Calculated properties

Q: What does DFT-PBEsol give for Ag2ZnSiS3Se (Cm, monoclinic)?
A: The electron effective mass is 0.17 m_e.

Q: What does DFT (r2SCAN) give for NaHgSbTe4 (I-4) (remark: doubtful)?
A: The electron effective mass is 1.94 m_e.

Q: What does DFT-PBEsol give for BeCd4S2Se3 (R3m, rhombohedral)?
A: The electron effective mass is 0.10 m_e.

Q: What does DFT (r2SCAN) give for RaPbTeO6 (P312, trigonal)?
A: The electron effective mass is 0.42 m_e.

Task: estimate the DFT-PBEsol result for ZnPb2Br5Cl (Cm, monoclinic).
Answer: electron effective mass 0.50 m_e

Q: What does TASK give for Cs2AgAuTiS4 (C222)?
A: The electron effective mass is 0.86 m_e.

Task: estimate the v2-sregTM result for MgHg2ZnTe4 (P3m1).
Answer: electron effective mass 0.05 m_e

Task: estimate the r2SCAN+D3(BJ) result for BaTaNbO6 (Cm).
Answer: electron effective mass 1.32 m_e